r2SCAN+rVV10 gives V$_8$N in P4$_2$/mnm a density of 6.33 g/cc, a decomposition energy ΔE$_d$ (compound minus competing phases) of -12 meV/atom, a cohesive energy of 5.32 eV per atom and a density of states at the Fermi level of 0.94 per eV per atom. r2SCAN meta-GGA gives Ti$_5$Te in C2/m a density of 5.69 g/cc, a decomposition energy ΔE$_d$ (compound minus competing phases) of 52 meV/atom, a cohesive energy of 4.53 eV per atom and a density of states at the Fermi level of 0.71 per eV per atom. r2SCAN meta-GGA predicts that LiTi$_3$O$_6$ in Cm has a density of 4.00 g/cc, a decomposition energy ΔE$_d$ (compound minus competing phases) of 13 meV/atom, a cohesive energy of 6.42 eV per atom and a density of states at the Fermi level of 0.33 per eV per atom. r2SCAN meta-GGA predicts that Ga$_2$AlTe$_3$ in C2/m has a density of 4.66 g/cc, a decomposition energy ΔE$_d$ (compound minus competing phases) of -1 meV/atom and a cohesive energy of 3.14 eV per atom. r2SCAN+rVV10 predicts that CaNbO$_4$ in P$\bar{1}$ has a density of 3.92 g/cc, a decomposition energy ΔE$_d$ (compound minus competing phases) of 79 meV/atom and a cohesive energy of 6.28 eV per atom. r2SCAN+rVV10 predicts that AgInSeS in I212121 has a density of 5.37 g/cc, a decomposition energy ΔE$_d$ (compound minus competing phases) of 5 meV/atom and a cohesive energy of 3.42 eV per atom. r2SCAN meta-GGA predicts that Mg$_2$MnPd$_6$ in P4$_2$/mnm has a density of 9.04 g/cc, a decomposition energy ΔE$_d$ (compound minus competing phases) of 20 meV/atom, a cohesive energy of 3.99 eV per atom and a density of states at the Fermi level of 0.34 per eV per atom. r2SCAN meta-GGA gives Pd$_{15}$Sb in P4/mmm a density of 11.73 g/cc, a decomposition energy ΔE$_d$ (compound minus competing phases) of 4 meV/atom, a cohesive energy of 4.12 eV per atom and a density of states at the Fermi level of 1.40 per eV per atom. r2SCAN meta-GGA predicts that InAsF$_6$ in R$\bar{3}$ has a density of 4.16 g/cc, a decomposition energy ΔE$_d$ (compound minus competing phases) of 285 meV/atom and a cohesive energy of 3.54 eV per atom. r2SCAN meta-GGA gives U$_2$O$_2$Te in I4/mmm a density of 10.30 g/cc, a decomposition energy ΔE$_d$ (compound minus competing phases) of -68 meV/atom and a cohesive energy of 6.47 eV per atom. r2SCAN meta-GGA predicts that Gd$_3$ZrO in Pm$\bar{3}$m has a density of 8.14 g/cc, a decomposition energy ΔE$_d$ (compound minus competing phases) of 122 meV/atom, a cohesive energy of 5.24 eV per atom and a density of states at the Fermi level of 0.86 per eV per atom. r2SCAN+rVV10 gives pyrite-type MgSe$_2$ in Pa$\bar{3}$ a density of 4.53 g/cc, a decomposition energy ΔE$_d$ (compound minus competing phases) of -22 meV/atom and a cohesive energy of 3.41 eV per atom. r2SCAN+rVV10 gives cryolite-type Na$_3$YF$_6$ a density of 3.28 g/cc, a decomposition energy ΔE$_d$ (compound minus competing phases) of 77 meV/atom and a cohesive energy of 4.86 eV per atom. r2SCAN meta-GGA gives Na$_4$OBr$_2$ in I4/mmm a density of 3.00 g/cc, a decomposition energy ΔE$_d$ (compound minus competing phases) of 2 meV/atom and a cohesive energy of 3.03 eV per atom. r2SCAN meta-GGA predicts that V$_5$B$_6$ in Cmmm has a density of 5.59 g/cc, a cohesive energy of 6.39 eV per atom and a density of states at the Fermi level of 0.342 per eV per atom. r2SCAN meta-GGA gives ordered In$_{0.5}$Al$_{0.5}$N in P3m1 a density of 5.46 g/cc, a decomposition energy ΔE$_d$ (compound minus competing phases) of 128 meV/atom and a cohesive energy of 4.63 eV per atom. r2SCAN meta-GGA predicts that CdAlSbS in R3m has a density of 4.45 g/cc, a decomposition energy ΔE$_d$ (compound minus competing phases) of 18 meV/atom and a cohesive energy of 3.12 eV per atom. rev-vdW-DF2 gives Sr$_2$PtZn in R3m a density of 5.60 g/cc, a decomposition energy ΔE$_d$ (compound minus competing phases) of 25 meV/atom and a density of states at the Fermi level of 0.55 per eV per atom. r2SCAN+rVV10 gives BaSnF4 in P4/nmm a density of 5.47 g/cc, a decomposition energy ΔE$_d$ (compound minus competing phases) of -39 meV/atom and a cohesive energy of 4.90 eV per atom. Experiment gives it a density of 5.15 g/cm³ (tetragonal, X-ray density). r2SCAN meta-GGA gives Y$_6$RuZn$_5$ in Cmmm a density of 6.04 g/cc, a decomposition energy ΔE$_d$ (compound minus competing phases) of -13 meV/atom, a cohesive energy of 3.60 eV per atom and a density of states at the Fermi level of 0.59 per eV per atom. r2SCAN+rVV10 gives Rb$_3$Br$_2$Cl in P$\bar{3}$m1 a density of 3.85 g/cc, a decomposition energy ΔE$_d$ (compound minus competing phases) of 7 meV/atom and a cohesive energy of 3.20 eV per atom. r2SCAN meta-GGA predicts that NbNiSi in Pnma has a density of 7.43 g/cc, a decomposition energy ΔE$_d$ (compound minus competing phases) of -47 meV/atom, a cohesive energy of 6.01 eV per atom and a density of states at the Fermi level of 0.61 per eV per atom. r2SCAN+rVV10 gives KCu2TaSe4 in Ama2 a density of 5.43 g/cc, a decomposition energy ΔE$_d$ (compound minus competing phases) of -2 meV/atom and a cohesive energy of 4.36 eV per atom. r2SCAN meta-GGA gives Ru$_2$NbGe in I4/mmm a density of 10.37 g/cc, a decomposition energy ΔE$_d$ (compound minus competing phases) of 79 meV/atom, a cohesive energy of 6.06 eV per atom and a density of states at the Fermi level of 0.65 per eV per atom. r2SCAN meta-GGA gives Cu$_6$Al$_5$ in Cmmm a density of 5.81 g/cc, a decomposition energy ΔE$_d$ (compound minus competing phases) of 86 meV/atom, a cohesive energy of 3.91 eV per atom and a density of states at the Fermi level of 0.20 per eV per atom. r2SCAN meta-GGA gives Pd$_8$Au$_2$Al in C2/m a density of 12.62 g/cc, a decomposition energy ΔE$_d$ (compound minus competing phases) of 6 meV/atom, a cohesive energy of 4.22 eV per atom and a density of states at the Fermi level of 0.85 per eV per atom. r2SCAN meta-GGA gives Zr$_2$In$_2$N in P$\bar{3}$m1 a density of 7.59 g/cc, a decomposition energy ΔE$_d$ (compound minus competing phases) of 125 meV/atom, a cohesive energy of 5.09 eV per atom and a density of states at the Fermi level of 0.58 per eV per atom. r2SCAN+D4 gives Nb$_2$Te in C2/m a density of 7.60 g/cc, a decomposition energy ΔE$_d$ (compound minus competing phases) of 88 meV/atom and a density of states at the Fermi level of 0.50 per eV per atom. r2SCAN+U gives Dy$_2$O$_3$ in Ia$\bar{3}$ (spin-restricted) a density of 8.33 g/cc. Measurements on Dy2O3 (Ia-3) find a density of 8.16 g/cm³. r2SCAN+rVV10 predicts that MgPTe$_3$ in C2/m has a density of 4.77 g/cc, a decomposition energy ΔE$_d$ (compound minus competing phases) of 52 meV/atom and a cohesive energy of 2.95 eV per atom. r2SCAN+rVV10 gives Cs$_8$CuAu$_8$I$_{16}$Br$_7$ in P1 a density of 5.74 g/cc, a decomposition energy ΔE$_d$ (compound minus competing phases) of 45 meV/atom and a cohesive energy of 2.71 eV per atom. r2SCAN meta-GGA gives Rb$_2$ZnSnS$_4$ in I$\bar{4}$ a density of 3.52 g/cc, a decomposition energy ΔE$_d$ (compound minus competing phases) of 29 meV/atom and a cohesive energy of 3.29 eV per atom.